FER-type SiO2 at 298 K and 8 bar | PBE-D3(BJ) | excess energy over the quartz structure: 10.3 kJ/mol per T